Simulation summary

formula  system  functional  remark  Arrhenius activation energy of the reaction from the adsorbed state at 250 °C [eV]  log10 of the surface reaction rate constant relative to the adsorbed state, k in s⁻¹, T = 250 °C  log k$_{b}$ (base 10, backward reaction, s⁻¹) at 250 °C  base-10 logarithm of the reactive sticking coefficient, 250 °C
Ru(0001) (clean surface)  reaction Ru(tmm)(CO)3 → C7H5O3Ru* + H* (by C-H scission; Ru(tmm)(CO)3 = tricarbonyl(trimethylenemethane)ruthenium) at a full inhibitor layer of imidazole (bound by imidazole → C3H3N2* + ½ H2; 4.4 per nm²), less one molecule per cell,, supercell area 1.57 nm², p$_{gas}$ = 10 Pa  transition-state theory on rev-vdW-DF2//r²SCAN+rVV10  not checked against measurements; the top may be a constrained point on the way into the layer; with estimated vibrations  0.61  6.6  5.6  -5.8